With WC, we obtain for a sheet of In3Al2GaSe6 (remark: doubtful) an ionization potential of 6.06 eV.
With WC, we obtain for an ultrathin sheet of Sn<sub>6</sub>MgZnO<sub>8</sub> (+4% biaxial strain in its plane) (remark: doubtful) an ionization potential of 4.74 eV.
Calculations on an ultrathin sheet of MoS<sub>2</sub> with PBE yield an ionization potential of 5.95 eV.
Calculations on an ultrathin sheet of InGaSe<sub>2</sub> (+0.75% biaxial strain in its plane) with PBEsol (remark: doubtful) yield an ionization potential of 5.85 eV.
With HSE06@PBE, we obtain for a sheet of Cd2ZnCl6 (on the lattice of Mg2ZnCl6) an ionization potential of 8.72 eV.
Calculations on an ultrathin sheet of W<sub>2</sub>MoSe<sub>6</sub> (on the lattice of W2MoS6) with PBE yield an ionization potential of 5.00 eV.
Calculations on an ultrathin sheet of LiBiCl<sub>4</sub> (-1.5% biaxial strain in its plane) with PBE yield an ionization potential of 7.53 eV.
With LDA, we obtain for a sheet of WMoSe4 (+2% biaxial strain in its plane) an ionization potential of 5.44 eV.